DFT results

Q: What does HSE06 hybrid DFT give for CsCuS4 in P212121?
A: The calculated least direct gap is 2.88 eV.

Q: What does r2SCAN meta-GGA give for Pu2O2Te in I4/mmm?
A: The volume is 20.3 Å³/atom.

Q: What does r2SCAN meta-GGA give for the (111) surface of L12 NbRu₃ in Pm3̄m, cubic?
A: The adsorption energy of F by r2SCAN is -1.162 eV.

Q: What does DFT-LDA give for the (011) surface of Ba4 Bi1 S2 in Cmcm, orthorhombic?
A: The surface energy is 0.51 J/m2.

Q: What does r2SCAN+U give for the (112̄) surface of Ca1 O8 V3 in C2/m, monoclinic?
A: The surface energy is 0.47 J/m2.

Task: estimate the r2SCANh result for Sr8Pt7HfTe8O48 in P312.
Answer: calculated band gap 3.73 eV

Q: What does r2SCAN meta-GGA give for the (001) surface of O1 Ti4 Zn2 in C2/m, monoclinic?
A: The work function is 4.03 eV.

Q: What does r2SCAN meta-GGA give for the (111) surface of Heusler Ir₂MnGa?
A: The surface energy is 2.53 J/m2.